First-principles data

Within r²SCAN, orthorhombic Cu14RhMn (Amm2, orthorhombic) is found to have a manganese 3d density of states at the Fermi energy per eV per manganese atom of 0.28, a rhodium 4d density of states at the Fermi energy per eV per rhodium atom of 0.57 and a copper 3d density of states at the Fermi energy per eV per copper atom of 0.11. Within r²SCAN, orthorhombic Mo2N (Pbcn, orthorhombic) is found to have a molybdenum 4d density of states at the Fermi energy per eV per molybdenum atom of 0.85 and a nitrogen 2p density of states at the Fermi energy per eV per nitrogen atom of 0.099. tetragonal TaTiY2Si2 (P-4m2, tetragonal) was studied in r²SCAN, where its yttrium 4d density of states at the Fermi energy per eV per yttrium atom equals 0.54, its titanium 3d density of states at the Fermi energy per eV per titanium atom equals 0.94, its tantalum 5d density of states at the Fermi energy per eV per tantalum atom equals 0.82 and its silicon 3p density of states at the Fermi energy per eV per silicon atom equals 0.11. orthorhombic PdCa (Cmcm, orthorhombic) was studied in r²SCAN, where its calcium 3d density of states at the Fermi energy per eV per calcium atom equals 0.22 and its palladium 4d density of states at the Fermi energy per eV per palladium atom equals 0.10. cubic Ce4Li6F19 (I23, cubic) was studied in r²SCAN+U, where its cerium 5d density of states at the Fermi energy per eV per cerium atom equals 0.006, its cerium 4f density of states at the Fermi energy per eV per cerium atom equals 4.29 and its fluorine 2p density of states at the Fermi energy per eV per fluorine atom equals 0.018. Within r²SCAN+rVV10, AuSnBi2 (P4/nmm) is found to have a gold 5d density of states at the Fermi energy per eV per gold atom of 0.090, a tin 5s density of states at the Fermi energy per eV per tin atom of 0.074, a tin 5p density of states at the Fermi energy per eV per tin atom of 0.51, a bismuth 6s density of states at the Fermi energy per eV per bismuth atom of 0.021 and a bismuth 6p density of states at the Fermi energy per eV per bismuth atom of 0.48. Within r²SCAN, monoclinic InCaGe (C2/m, monoclinic) is found to have a calcium 3d density of states at the Fermi energy per eV per calcium atom of 0.19, an indium 5s density of states at the Fermi energy per eV per indium atom of 0.090, an indium 5p density of states at the Fermi energy per eV per indium atom of 0.14, a germanium 4s density of states at the Fermi energy per eV per germanium atom of 0.037 and a germanium 4p density of states at the Fermi energy per eV per germanium atom of 0.16. monoclinic Ru2RhSr6O12 (C2/m, monoclinic) was studied in r²SCAN, where its strontium 4d density of states at the Fermi energy per eV per strontium atom equals 0.010, its rhodium 4d density of states at the Fermi energy per eV per rhodium atom equals 0.22, its ruthenium 4d density of states at the Fermi energy per eV per ruthenium atom equals 0.44 and its oxygen 2p density of states at the Fermi energy per eV per oxygen atom equals 0.041.